Task: estimate the GGA-PBEsol result for Co1 Fe1 Mn1 Pd1 [P4mm, #99].
Answer: volume per atom 12.6 A^3/atom